DFT results

Fe₂O₃ (iron oxide) (Cm, monoclinic) / r²SCAN / max. atomic moment 3.76 Bohr magnetons; vs experimental value: Fe2O3 (α, R-3c): ordered moment 4.9 μB (for Fe)
CsCuCrF₆ (cesium copper chromium fluoride) (Imma, orthorhombic) / r2SCAN+rVV10 / splitting between majority- and minority-spin CBMs 0.00 eV
Bi₂BrO₄Tl (P4/mmm, tetragonal) / r²SCAN / total magnetic moment per atom 0.00 μB per atom
Mn₂WSi (manganese tungsten silicide) (Fm-3m, cubic) / r²SCAN / enthalpy of formation -0.13 eV/atom
Cl₉Cs₄I₃Sb₂ (P4mm, tetragonal) / HSE06 with spin-orbit coupling / calculated E_g 0.64 eV
NaLi4F5 (R-3m) / HSE / calculated direct band gap 10.12 eV
Re₂B₃ (rhenium boride) (R3m, rhombohedral) / r²SCAN / elastic shear modulus 273 GPa / E 652 GPa
CsCuHgS₂ (cesium copper mercury sulfide) (Cmme, orthorhombic) / HSE / calculated direct band gap 2.98 eV